Within HSE, Ba2YbTaO6 (Fm-3m) (remark: of the electrons alone, at long wavelengths) is found to have a refractive index of 2.03 and a birefringence of 0.000.
galena (PbS) was studied in r²SCAN (remark: of the electrons alone, at long wavelengths), where its refractive index equals 3.74 and its birefringence equals 0.000. As measured, it has a refractive index of 4.1 (bulk).